Relaxed structures from a DFT study of these cases:
- a Ga dangling bond (backed by three N) with Zn in place of the Ga near the interface of Al2O3 on Al0.25Ga0.75N(0001)
- a Ga dangling bond (backed by three N) near the interface of Al2O3 on Al0.25Ga0.75N(0001)

They can include metastable forms and reference structures, such as a clean host or a free molecule. Learned potentials proposed many of the starting structures, and made any amorphous part.

A periodic cell (Al71Ga55H3N75O79Zn), relaxed in r2SCAN:
284
Lattice="11.4785 0 0 -0.4415 11.47 0 -0.3357 -0.4538 23.5157" pbc="T T T"
N 3.49 0.89 0.012
N 5.577 3.181 0.039
N 2.529 4.001 0.117
N 10.95 4.796 0.11
N 7.845 5.498 0.068
N 0.798 10.096 0.059
N 0.354 1.685 0.199
N 8.723 2.401 0.154
N 4.709 6.294 0.203
N 6.919 8.598 0.185
N 6.535 0.168 0.317
N 1.734 7.085 0.276
N 10.04 7.847 0.326
N 3.947 9.335 0.252
N 9.111 10.925 0.329
Al 5.172 1.461 0.728
Ga 2.179 2.181 0.724
Ga 7.35 3.723 0.692
Ga 10.475 3.01 0.752
Ga 4.32 4.469 0.767
Ga 1.219 5.257 0.802
Ga 9.573 6.003 0.81
Ga 6.539 6.767 0.781
Al 3.485 7.579 0.844
Ga 2.562 10.628 0.759
Ga 10.953 11.342 0.808
Al 8.282 0.723 0.884
Ga 0.354 8.357 0.851
Ga 8.665 9.095 0.901
Al 5.664 9.841 0.862
N 5.169 1.396 2.673
N 2.15 2.172 2.699
N 10.512 2.973 2.707
N 7.396 3.729 2.69
N 4.313 4.494 2.726
N 6.521 6.803 2.736
N 3.395 7.564 2.732
N 5.658 9.898 2.749
N 2.549 10.673 2.721
N 8.237 0.687 2.763
N 1.237 5.308 2.755
N 9.61 6.018 2.764
N 0.391 8.311 2.793
N 8.722 9.096 2.818
N 10.944 11.375 2.752
Al 6.501 0.188 3.346
Al 3.441 0.936 3.337
Ga 5.635 3.197 3.321
Ga 2.545 3.979 3.342
Ga 3.867 9.369 3.349
Ga 0.362 1.701 3.355
Ga 8.732 2.478 3.36
Ga 10.948 4.75 3.38
Ga 7.83 5.506 3.359
Ga 4.75 6.288 3.352
Al 1.68 7.049 3.374
Ga 10.067 7.811 3.384
Ga 6.949 8.584 3.409
Ga 0.805 10.119 3.398
Ga 9.159 10.896 3.399
N 6.523 0.184 5.249
N 3.405 0.9 5.255
N 0.312 1.725 5.314
N 8.783 2.478 5.321
N 5.644 3.218 5.28
N 2.543 3.981 5.295
N 10.928 4.709 5.34
N 7.811 5.549 5.312
N 4.795 6.319 5.309
N 1.665 7.04 5.272
N 10.034 7.843 5.335
N 3.84 9.392 5.301
N 0.826 10.131 5.345
N 6.99 8.567 5.36
N 9.17 10.845 5.354
Ga 8.285 0.685 5.946
Ga 5.175 1.434 5.906
Ga 2.098 2.196 5.945
Al 10.506 2.962 5.949
Ga 7.415 3.738 5.919
Ga 4.319 4.511 5.889
Ga 1.223 5.259 5.949
Ga 9.607 6.029 5.921
Al 6.53 6.811 5.91
Ga 3.429 7.585 5.916
Ga 0.347 8.331 5.939
Al 8.735 9.091 5.937
Ga 5.633 9.873 5.92
Al 2.552 10.636 5.928
Ga 11.389 -0.078 5.966
N 4.272 4.502 7.829
N 6.536 6.814 7.798
N 8.759 9.102 7.835
N 2.572 10.611 7.828
N -0.052 -0.047 7.925
N 8.288 0.712 7.919
N 5.159 1.451 7.856
N 2.06 2.234 7.922
N 10.504 2.911 7.859
N 7.44 3.708 7.871
N 1.256 5.231 7.924
N 9.622 6.015 7.864
N 3.436 7.628 7.868
N 0.351 8.32 7.888
N 5.587 9.88 7.87
Ga 5.629 3.242 8.441
Ga 4.761 6.304 8.414
Ga 6.967 8.623 8.446
Ga 6.486 0.195 8.524
Ga 3.394 0.927 8.515
Al 0.334 1.695 8.545
Al 8.757 2.472 8.476
Al 2.576 3.975 8.478
Ga 10.914 4.726 8.508
Ga 7.843 5.531 8.469
Ga 1.684 7.057 8.508
Ga 10.063 7.794 8.514
Al 3.859 9.381 8.478
Ga 0.815 10.098 8.541
Ga 9.21 10.879 8.524
N 4.771 6.283 10.334
N 8.796 2.536 10.361
N 5.602 3.279 10.375
N 2.658 3.987 10.388
N 7.816 5.551 10.416
N 6.945 8.702 10.379
N 3.858 9.41 10.376
N 6.401 0.2 10.5
N 3.356 0.897 10.484
N 0.306 1.688 10.494
N 10.894 4.707 10.479
N 1.7 7.034 10.482
N 10.071 7.751 10.46
N 0.867 10.043 10.505
N 9.261 10.854 10.483
Zn 8.274 0.684 10.8
Ga 7.404 3.729 10.91
Ga 1.245 5.209 10.891
Ga 5.112 1.525 11.035
Al 10.469 2.943 11.046
Al 4.385 4.568 10.986
Ga 6.507 6.87 10.955
Ga 3.498 7.598 10.979
Ga 8.756 9.101 11.01
Al 5.598 9.904 10.997
Ga 2.083 2.238 11.063
Ga 0.346 8.259 11.144
Al 2.562 10.603 11.114
Ga -0.041 -0.183 11.187
Ga 9.548 6.004 11.174
O 7.332 3.36 12.74
O 1.178 5 12.723
O 6.607 7.318 12.729
O 5.358 9.874 12.738
O 4.74 4.763 12.75
O 3.875 7.467 12.784
O 9.072 8.941 12.832
O 4.728 2.037 12.852
O 10.416 2.993 12.872
O 2.604 10.785 12.915
O 1.874 2.434 12.985
O 9.012 6.082 13.016
O -0.234 10.718 12.991
O 0.242 7.877 13.052
Al 5.692 3.39 13.623
Al 8.166 7.622 13.558
Al 8.763 2.879 13.727
Al 0.524 3.571 13.666
Al 5.334 8.263 13.699
Al 3.986 6.022 13.809
Al 0.842 6.376 13.788
Al 4.181 10.695 13.819
Al 10.585 9.184 13.943
Al 3.316 2.174 13.989
Al 1.147 11.161 14.19
O 8.648 1.2 14.372
O -0.356 5.35 14.602
O 2.406 6.168 14.667
O 5.523 0.389 14.791
Al 9.342 5.689 14.809
O 6.973 8.541 14.756
O 4.156 3.542 14.851
O 5.11 6.753 14.922
O 4.25 9.281 14.868
O 3.072 0.717 15.015
O 0.42 0.808 15.019
O 9.605 7.588 14.993
Al 10.141 0.454 15.15
O 6.711 2.895 15.072
O 9.04 3.926 15.07
O 0.763 9.657 15.128
O 9.487 10.188 15.103
Al 7.04 1.064 15.373
O 0.873 3.356 15.397
O 7.529 5.834 15.529
Al 8.019 9.534 15.829
Al 6.516 7.222 16.015
Al 7.497 4.123 16.189
Al 4.496 0.758 16.344
Al -0.106 4.733 16.332
Al 2.352 6.351 16.434
O 7.284 11.025 16.356
Al 0.523 1.919 16.514
O 10.218 1.353 16.646
Al 4.344 3.865 16.593
Al 4.03 9.022 16.558
O 2.512 8.1 16.742
O 9.75 5.684 16.819
Al 0.993 9.124 16.779
O 0.74 6.132 16.898
Al 9.654 7.468 16.909
O 6.15 1.329 16.997
O 7.993 8.171 16.981
O 3.819 2.271 17.152
O 5.929 4.416 17.23
O 5.313 7.94 17.223
O 3.269 5.118 17.301
O 10.81 8.776 17.3
O 3.945 10.659 17.285
O -0.215 3.399 17.541
O 8.477 3.704 17.679
Al 7.161 0.283 17.893
O 1.454 1.289 17.939
Al 9.599 2.379 17.926
O 1.57 9.809 18.369
O 8.488 1.088 18.622
Al 9.082 5.244 18.56
Al 3.322 2.253 18.846
O 9.726 7.114 18.863
Al 5.065 7.58 18.946
Al 10.267 9.199 18.976
Al 1.505 -0.075 19.08
Al 5.899 4.551 19.053
O 5.895 10.709 19.062
O 2.112 3.576 19.208
Al 2.92 5.221 19.245
O 8.67 10.012 19.206
Al 4.073 10.573 19.201
O -0.646 10.914 19.178
Al 0.277 3.346 19.32
O 4.649 5.916 19.31
O 3.741 8.731 19.259
O 1.688 6.563 19.365
O 3.385 0.534 19.454
O 10.548 2.048 19.455
O 4.812 3.19 19.54
O 10.649 4.835 19.493
Al 1.942 8.369 19.527
Al 9.833 0.382 19.56
O 7.53 5.132 19.579
Al -0.18 6.57 19.691
Al 7.093 9.611 19.721
O 6.492 8.014 19.807
O 0.115 8.426 19.953
O 1.572 -0.336 21.012
O 6.711 1.985 21.225
O 0.54 3.509 21.21
O 3.038 5.034 21.172
O 3.976 10.536 21.179
O 9.285 0.526 21.287
O 2.044 8.595 21.346
O 3.404 2.204 21.417
Al 5.231 2.852 21.438
O 5.791 4.679 21.429
Al 3.172 0.377 21.546
O 8.928 3.764 21.469
Al 7.587 5.05 21.517
O 10.813 6.283 21.455
O 7.218 9.685 21.494
O 8.013 6.846 21.606
O 4.815 7.56 21.595
O 10.01 9.197 21.617
Al 0.466 9.524 21.623
Al 10.59 4.458 21.705
Al 8.329 2.036 21.774
Al 2.231 3.55 21.751
Al 6.618 7.995 21.755
Al 4.462 5.812 21.85
Al 3.666 8.928 21.902
Al 9.626 7.458 22.014
Al 8.736 10.395 22.026
H 0.013 1.209 22.692
H 6.23 -0.302 22.807
H 1.362 6.654 22.771

A periodic cell (Al71Ga55H3N75O79Zn, charge +1, net moment 1 μB), relaxed in r2SCAN:
284
Lattice="11.4785 0 0 -0.4415 11.47 0 -0.3357 -0.4538 23.5157" pbc="T T T"
N 3.483 0.89 0.017
N 5.571 3.181 0.047
N 2.523 4.002 0.121
N 10.943 4.798 0.111
N 7.838 5.498 0.074
N 0.793 10.096 0.064
N 0.347 1.687 0.202
N 8.716 2.403 0.157
N 4.705 6.295 0.207
N 6.914 8.598 0.19
N 6.528 0.169 0.321
N 1.729 7.086 0.28
N 10.034 7.848 0.331
N 3.941 9.336 0.255
N 9.105 10.927 0.333
Al 5.165 1.461 0.728
Ga 2.173 2.182 0.722
Ga 10.467 3.013 0.749
Ga 7.342 3.724 0.689
Ga 4.314 4.471 0.766
Ga 1.213 5.259 0.8
Ga 9.566 6.006 0.808
Ga 6.533 6.769 0.78
Al 3.48 7.58 0.844
Ga 2.557 10.628 0.758
Ga 10.947 11.343 0.806
Al 8.275 0.724 0.883
Ga 0.348 8.359 0.851
Ga 8.659 9.098 0.901
Al 5.657 9.842 0.861
N 5.163 1.395 2.678
N 2.144 2.172 2.702
N 10.506 2.974 2.709
N 7.39 3.729 2.694
N 4.307 4.494 2.729
N 6.516 6.802 2.74
N 3.392 7.564 2.735
N 2.544 10.672 2.724
N 8.232 0.687 2.766
N 1.232 5.308 2.758
N 9.606 6.018 2.767
N 0.387 8.311 2.796
N 8.717 9.096 2.822
N 5.653 9.897 2.752
N 10.94 11.376 2.754
Al 6.496 0.187 3.346
Al 3.435 0.934 3.337
Ga 5.63 3.193 3.321
Ga 2.539 3.977 3.341
Ga 3.862 9.368 3.348
Ga 0.358 1.701 3.355
Ga 8.728 2.476 3.359
Ga 10.945 4.75 3.38
Ga 7.826 5.504 3.358
Ga 4.745 6.287 3.352
Al 1.676 7.049 3.375
Ga 10.063 7.812 3.383
Ga 6.945 8.584 3.407
Ga 0.801 10.12 3.397
Ga 9.156 10.897 3.397
N 6.518 0.184 5.252
N 3.399 0.901 5.258
N 0.307 1.726 5.316
N 8.778 2.479 5.323
N 5.638 3.217 5.283
N 2.537 3.981 5.296
N 10.924 4.711 5.342
N 7.807 5.549 5.315
N 4.79 6.319 5.312
N 1.659 7.041 5.276
N 10.03 7.844 5.338
N 3.834 9.392 5.303
N 0.819 10.132 5.347
N 6.984 8.568 5.362
N 9.165 10.847 5.356
Ga 8.278 0.686 5.943
Ga 5.167 1.433 5.905
Ga 2.092 2.196 5.946
Ga 7.409 3.739 5.918
Ga 4.313 4.513 5.89
Ga 9.602 6.032 5.922
Al 6.524 6.812 5.91
Ga 3.423 7.586 5.917
Ga 0.342 8.333 5.94
Al 8.729 9.093 5.935
Ga 5.626 9.872 5.919
Al 2.546 10.637 5.929
Ga 11.383 -0.076 5.965
Al 10.501 2.964 5.951
Ga 1.218 5.261 5.952
N 4.269 4.499 7.831
N 6.532 6.813 7.799
N 8.755 9.102 7.836
N 2.568 10.61 7.831
N -0.056 -0.047 7.927
N 8.283 0.711 7.919
N 5.155 1.449 7.858
N 2.058 2.233 7.924
N 10.503 2.912 7.861
N 7.436 3.707 7.873
N 1.253 5.232 7.926
N 9.618 6.017 7.866
N 3.432 7.625 7.869
N 0.348 8.32 7.89
N 5.583 9.878 7.871
Ga 5.627 3.239 8.443
Ga 4.758 6.301 8.418
Ga 6.964 8.619 8.449
Ga 6.482 0.191 8.523
Ga 3.39 0.926 8.52
Al 8.759 2.472 8.474
Al 2.573 3.973 8.483
Ga 10.912 4.726 8.512
Ga 7.841 5.53 8.472
Ga 1.68 7.056 8.511
Ga 10.061 7.794 8.517
Al 3.853 9.377 8.482
Ga 0.812 10.097 8.545
Ga 9.209 10.879 8.522
Al 0.334 1.695 8.55
N 4.768 6.281 10.336
N 8.797 2.532 10.361
N 5.599 3.275 10.375
N 2.654 3.987 10.392
N 7.813 5.548 10.418
N 6.939 8.702 10.38
N 3.85 9.409 10.377
N 6.4 0.197 10.499
N 3.353 0.896 10.487
N 0.304 1.69 10.498
N 10.888 4.712 10.48
N 1.696 7.036 10.482
N 10.067 7.756 10.462
N 0.859 10.043 10.507
N 9.256 10.858 10.483
Zn 8.259 0.693 10.8
Ga 7.396 3.729 10.919
Ga 1.241 5.211 10.899
Ga 5.102 1.526 11.048
Al 4.38 4.566 10.995
Ga 6.499 6.867 10.966
Ga 3.493 7.598 10.988
Ga 8.742 9.105 11.024
Al 5.586 9.901 11.006
Ga 2.08 2.241 11.078
Al 10.468 2.947 11.058
Al 2.556 10.603 11.122
Ga -0.043 -0.175 11.202
Ga 9.541 6.007 11.189
Ga 0.342 8.262 11.158
O 7.328 3.353 12.74
O 1.177 5.004 12.725
O 6.608 7.325 12.731
O 5.351 9.879 12.743
O 4.744 4.766 12.751
O 3.876 7.467 12.786
O 9.072 8.938 12.834
O 4.718 2.041 12.853
O 10.41 2.995 12.876
O 2.598 10.78 12.917
O 1.866 2.439 12.99
O 9.009 6.082 13.018
O -0.238 10.72 12.993
O 0.24 7.875 13.053
Al 5.687 3.391 13.633
Al 8.164 7.623 13.572
Al 8.755 2.877 13.739
Al 0.514 3.584 13.68
Al 5.332 8.267 13.711
Al 3.987 6.021 13.815
Al 0.843 6.377 13.798
Al 4.171 10.7 13.83
Al 3.307 2.178 13.999
Al 10.585 9.181 13.96
Al 1.143 11.16 14.2
O 8.648 1.198 14.377
O -0.356 5.337 14.597
O 2.408 6.169 14.669
O 5.522 0.395 14.792
Al 9.342 5.686 14.818
O 6.972 8.545 14.759
O 4.155 3.547 14.85
O 5.111 6.756 14.924
O 4.247 9.283 14.874
O 3.072 0.71 15.011
O 0.419 0.805 15.031
O 9.609 7.588 14.991
O 6.714 2.896 15.072
O 9.038 3.926 15.076
O 0.752 9.65 15.126
O 9.481 10.188 15.106
Al 10.139 0.454 15.163
Al 7.04 1.063 15.38
O 0.877 3.356 15.405
O 7.529 5.837 15.525
Al 8.013 9.537 15.839
Al 6.515 7.223 16.022
Al 7.494 4.127 16.193
Al 4.497 0.759 16.348
Al -0.106 4.736 16.339
Al 2.351 6.357 16.438
O 7.282 11.029 16.364
Al 0.521 1.923 16.525
Al 4.339 3.87 16.596
Al 4.028 9.026 16.566
O 10.218 1.356 16.657
O 2.511 8.104 16.744
O 9.749 5.684 16.817
Al 0.988 9.121 16.782
O 0.732 6.148 16.882
Al 9.654 7.467 16.916
O 6.147 1.335 16.999
O 7.992 8.168 16.982
O 3.813 2.273 17.143
O 5.924 4.422 17.227
O 5.311 7.941 17.227
O 3.261 5.119 17.304
O 10.804 8.781 17.302
O 3.943 10.664 17.29
O -0.217 3.405 17.548
O 8.472 3.708 17.683
Al 7.155 0.289 17.901
Al 9.592 2.383 17.934
O 1.464 1.303 17.954
O 1.564 9.811 18.37
O 8.482 1.094 18.63
Al 9.076 5.246 18.565
Al 3.293 2.248 18.83
O 9.722 7.109 18.863
Al 5.061 7.582 18.951
Al 10.266 9.209 18.976
Al 1.503 -0.075 19.087
Al 5.889 4.551 19.051
O 5.891 10.712 19.068
O 2.103 3.582 19.216
Al 2.914 5.223 19.249
O 8.667 10.016 19.214
Al 4.071 10.576 19.207
O -0.649 10.922 19.177
Al 0.271 3.348 19.328
O 4.643 5.918 19.314
O 3.736 8.734 19.263
O 1.679 6.564 19.363
O 3.381 0.535 19.461
O 10.543 2.051 19.46
O 4.797 3.191 19.534
O 10.64 4.835 19.507
Al 1.937 8.371 19.528
Al 9.828 0.387 19.565
O 7.52 5.133 19.58
Al -0.186 6.573 19.697
Al 7.089 9.614 19.726
O 6.488 8.016 19.811
O 0.108 8.431 19.956
O 1.567 -0.337 21.017
O 6.699 1.983 21.23
O 0.532 3.507 21.218
O 3.029 5.038 21.178
O 3.973 10.538 21.186
O 9.28 0.529 21.293
O 2.037 8.593 21.349
O 3.399 2.205 21.427
Al 5.218 2.853 21.421
O 5.783 4.676 21.433
Al 3.168 0.379 21.544
O 8.918 3.765 21.474
Al 7.579 5.05 21.511
O 10.809 6.288 21.462
O 7.212 9.686 21.5
O 8.007 6.845 21.612
O 4.81 7.56 21.601
O 10.006 9.199 21.625
Al 0.46 9.523 21.623
Al 2.225 3.551 21.749
Al 10.581 4.462 21.698
Al 8.32 2.037 21.771
Al 4.456 5.813 21.849
Al 6.613 7.996 21.754
Al 3.661 8.928 21.901
Al 9.619 7.46 22.016
Al 8.73 10.396 22.027
H 0.006 1.212 22.695
H 6.222 -0.303 22.81
H 1.358 6.656 22.774

A periodic cell (Al71Ga55H3N75O79Zn, charge +2), relaxed in r2SCAN:
284
Lattice="11.4785 0 0 -0.4415 11.47 0 -0.3357 -0.4538 23.5157" pbc="T T T"
N 3.479 0.891 0.018
N 5.569 3.181 0.056
N 2.52 4.002 0.119
N 10.939 4.799 0.106
N 7.836 5.498 0.077
N 0.792 10.097 0.065
N 0.343 1.689 0.2
N 8.71 2.406 0.159
N 4.704 6.295 0.204
N 6.913 8.598 0.191
N 6.525 0.17 0.321
N 1.727 7.087 0.277
N 10.032 7.849 0.331
N 3.939 9.337 0.253
N 9.103 10.929 0.333
Al 5.16 1.458 0.727
Ga 2.17 2.181 0.717
Ga 10.463 3.015 0.745
Ga 7.337 3.728 0.689
Ga 4.309 4.478 0.76
Ga 1.208 5.263 0.793
Ga 9.563 6.01 0.805
Ga 6.53 6.773 0.778
Al 3.479 7.584 0.839
Ga 0.345 8.361 0.847
Ga 2.554 10.628 0.753
Ga 10.944 11.343 0.803
Al 8.27 0.724 0.882
Ga 8.657 9.101 0.898
Al 5.655 9.843 0.857
N 5.162 1.394 2.68
N 2.142 2.171 2.7
N 10.504 2.974 2.707
N 7.388 3.728 2.696
N 4.306 4.494 2.725
N 6.518 6.801 2.739
N 3.393 7.562 2.733
N 2.543 10.67 2.723
N 8.232 0.686 2.766
N 1.232 5.308 2.753
N 9.607 6.018 2.765
N 0.387 8.311 2.794
N 8.718 9.095 2.82
N 5.654 9.895 2.751
N 10.939 11.376 2.752
Al 6.496 0.185 3.346
Al 3.434 0.932 3.337
Ga 5.628 3.189 3.32
Ga 2.538 3.973 3.339
Ga 4.747 6.285 3.349
Ga 3.863 9.367 3.347
Ga 0.358 1.7 3.354
Ga 8.729 2.473 3.36
Ga 10.946 4.747 3.38
Ga 7.828 5.503 3.358
Al 1.678 7.048 3.374
Ga 10.065 7.812 3.381
Ga 6.946 8.583 3.405
Ga 0.803 10.119 3.396
Ga 9.158 10.897 3.396
N 6.518 0.184 5.252
N 3.399 0.901 5.257
N 0.308 1.725 5.314
N 8.778 2.478 5.323
N 5.638 3.216 5.28
N 2.538 3.98 5.292
N 10.925 4.71 5.34
N 7.809 5.548 5.313
N 4.79 6.317 5.308
N 1.66 7.04 5.275
N 10.031 7.843 5.336
N 3.835 9.391 5.301
N 0.819 10.131 5.346
N 6.985 8.568 5.36
N 9.165 10.847 5.354
Ga 8.277 0.686 5.944
Ga 5.167 1.432 5.906
Ga 2.092 2.196 5.948
Ga 7.408 3.739 5.919
Ga 4.312 4.513 5.89
Ga 9.602 6.034 5.923
Al 6.524 6.813 5.909
Ga 3.423 7.587 5.916
Ga 0.342 8.334 5.94
Al 8.729 9.093 5.935
Ga 5.626 9.872 5.919
Al 2.545 10.637 5.93
Ga 11.383 -0.075 5.966
Al 10.502 2.964 5.952
Ga 1.218 5.263 5.953
N 4.271 4.496 7.829
N 6.534 6.81 7.798
N 8.758 9.101 7.836
N 2.57 10.607 7.831
N -0.054 -0.049 7.926
N 8.285 0.708 7.918
N 5.157 1.446 7.857
N 2.061 2.23 7.923
N 10.507 2.911 7.861
N 7.438 3.705 7.871
N 1.255 5.23 7.924
N 9.62 6.016 7.865
N 3.434 7.622 7.866
N 0.35 8.318 7.889
N 5.585 9.876 7.869
Ga 5.63 3.236 8.445
Ga 4.76 6.297 8.419
Ga 6.485 0.187 8.524
Ga 3.392 0.923 8.523
Al 8.764 2.47 8.474
Al 2.575 3.97 8.486
Ga 10.915 4.724 8.516
Ga 7.844 5.527 8.475
Ga 1.683 7.053 8.513
Ga 10.064 7.793 8.519
Ga 6.967 8.616 8.45
Al 3.855 9.373 8.483
Ga 0.814 10.095 8.548
Ga 9.212 10.877 8.524
Al 0.337 1.693 8.553
N 4.77 6.278 10.334
N 8.801 2.529 10.359
N 5.602 3.272 10.373
N 2.656 3.985 10.392
N 7.815 5.545 10.417
N 6.941 8.7 10.379
N 3.85 9.405 10.376
N 6.403 0.194 10.497
N 3.355 0.894 10.486
N 0.306 1.688 10.499
N 10.89 4.712 10.48
N 1.698 7.035 10.48
N 10.069 7.755 10.462
N 0.858 10.041 10.507
N 9.257 10.858 10.483
Zn 8.257 0.696 10.803
Ga 7.397 3.727 10.923
Ga 1.243 5.21 10.903
Al 4.381 4.564 10.999
Ga 6.498 6.864 10.972
Ga 3.493 7.598 10.993
Ga 8.74 9.107 11.031
Al 5.585 9.898 11.012
Ga 5.102 1.525 11.054
Ga 2.082 2.241 11.086
Al 10.471 2.947 11.064
Al 2.556 10.601 11.126
Ga -0.043 -0.173 11.21
Ga 9.542 6.007 11.196
Ga 0.343 8.262 11.166
O 7.331 3.343 12.738
O 4.755 4.767 12.748
O 1.183 5.004 12.726
O 6.611 7.328 12.731
O 5.349 9.879 12.745
O 3.88 7.462 12.786
O 9.076 8.935 12.835
O 4.718 2.041 12.852
O 10.411 2.995 12.877
O 2.597 10.775 12.915
O 1.866 2.439 12.992
O 9.009 6.081 13.019
O -0.237 10.721 12.995
O 0.243 7.872 13.052
Al 5.69 3.389 13.634
Al 8.166 7.622 13.58
Al 8.757 2.874 13.745
Al 0.513 3.588 13.686
Al 5.333 8.269 13.716
Al 3.992 6.017 13.819
Al 0.848 6.376 13.802
Al 4.169 10.703 13.834
Al 3.306 2.179 14.002
Al 10.588 9.177 13.97
Al 1.146 11.157 14.203
O 8.655 1.196 14.383
O -0.353 5.33 14.594
O 2.413 6.168 14.671
O 5.53 0.395 14.791
O 4.155 3.553 14.844
Al 9.346 5.685 14.821
O 6.974 8.546 14.761
O 5.115 6.757 14.924
O 4.246 9.284 14.875
O 3.081 0.702 15.005
O 0.426 0.799 15.044
O 9.615 7.587 14.99
O 6.719 2.897 15.069
O 9.041 3.925 15.077
O 0.75 9.642 15.124
O 9.482 10.187 15.108
Al 10.143 0.451 15.174
Al 7.046 1.063 15.382
O 0.881 3.354 15.41
O 7.534 5.84 15.52
Al 8.014 9.539 15.842
Al 6.518 7.224 16.025
Al 7.496 4.129 16.19
Al 4.506 0.758 16.346
Al -0.104 4.737 16.341
Al 2.354 6.359 16.439
O 7.287 11.032 16.37
Al 0.524 1.927 16.532
Al 4.338 3.873 16.59
Al 4.03 9.028 16.568
O 10.225 1.353 16.669
O 2.514 8.105 16.748
O 9.751 5.683 16.816
Al 0.989 9.118 16.781
O 0.732 6.155 16.876
Al 9.657 7.467 16.916
O 6.15 1.338 16.999
O 7.994 8.167 16.983
O 3.811 2.273 17.127
O 5.923 4.428 17.218
O 5.312 7.942 17.229
O 3.258 5.118 17.307
O 10.804 8.781 17.302
O 3.945 10.666 17.292
O -0.216 3.409 17.552
O 8.47 3.712 17.683
Al 7.154 0.293 17.904
Al 9.59 2.387 17.937
O 1.482 1.322 17.973
O 1.563 9.814 18.369
O 8.477 1.101 18.638
Al 9.073 5.249 18.564
Al 3.255 2.237 18.799
O 9.721 7.104 18.863
Al 5.883 4.553 19.037
Al 5.06 7.584 18.95
Al 10.268 9.218 18.972
Al 1.504 -0.076 19.093
O 5.891 10.715 19.071
O 2.097 3.587 19.223
Al 2.912 5.225 19.247
O 8.67 10.02 19.221
Al 4.072 10.579 19.207
O -0.649 10.931 19.17
Al 0.267 3.349 19.331
O 4.641 5.92 19.319
O 3.736 8.736 19.269
O 1.674 6.566 19.362
O 3.38 0.537 19.468
O 10.539 2.054 19.464
O 4.788 3.192 19.522
O 10.632 4.833 19.52
Al 1.936 8.372 19.526
Al 9.827 0.39 19.565
O 7.512 5.133 19.578
Al -0.188 6.577 19.698
Al 7.089 9.615 19.725
O 6.488 8.017 19.813
O 0.104 8.437 19.956
O 1.564 -0.336 21.02
O 6.683 1.978 21.246
O 0.527 3.503 21.223
O 3.025 5.041 21.179
O 3.974 10.541 21.189
O 9.275 0.534 21.296
O 2.034 8.593 21.35
O 3.4 2.208 21.436
Al 5.201 2.858 21.386
O 5.778 4.671 21.436
Al 3.168 0.381 21.537
O 8.908 3.765 21.474
Al 7.572 5.051 21.499
O 10.809 6.293 21.465
O 7.21 9.686 21.502
O 8.004 6.843 21.614
O 4.81 7.562 21.604
O 10.005 9.202 21.631
Al 0.458 9.523 21.619
Al 2.221 3.552 21.739
Al 10.574 4.465 21.68
Al 6.611 7.997 21.748
Al 8.315 2.039 21.768
Al 4.454 5.815 21.84
Al 3.659 8.93 21.894
Al 9.616 7.463 22.012
Al 8.728 10.398 22.024
H 0.002 1.214 22.693
H 6.217 -0.301 22.809
H 1.356 6.659 22.771
